Simulation summary

Crystal; System; Functional; Result
c-BN; vacancy-H pair (V_N–H_i), charge +1, spin 1/2, about C3v symmetry, nucleus: B with 4 N at 1.55 to 1.59 Å, 4.3 Å from the atom with the most spin, mean of 3 alike; hybrid DFT (HSE06); "quadrupole coupling eQVzz/h of ¹¹B 0.48 MHz; field-gradient asymmetry η 0.33; net spin on the atom (in its Voronoi cell) 0.008 electrons; net s spin on the atom (in its PAW sphere) 0.001 electrons; net p spin on the atom (in its PAW sphere) 0.004 electrons"
zircon-type HfSiO4; B-F pair (B_Si–F_O), charge +1, spin 1/2, about Cs symmetry, nucleus: B with 3 O at 1.35 to 1.43 Å, part of the defect, 1.43 Å from the atom with the most spin; hybrid DFT (HSE06); "quadrupole coupling eQVzz/h of ¹¹B 3.25 MHz; field-gradient asymmetry η 0.51; net spin on the atom (in its Voronoi cell) -0.018 electrons; net s spin on the atom (in its PAW sphere) -0.006 electrons; net p spin on the atom (in its PAW sphere) -0.017 electrons"
cubic diamond (C); B-C pair (B_C–C_i), charge 0, spin 1/2, about Cs symmetry, nucleus: B with 5 C at 1.54 to 1.89 Å, part of the defect, 1.54 Å from the atom with the most spin; r²SCAN on HSE06 geometries; "quadrupole coupling eQVzz/h of ¹¹B 1.79 MHz; net spin on the atom (in its Voronoi cell) 0.004 electrons"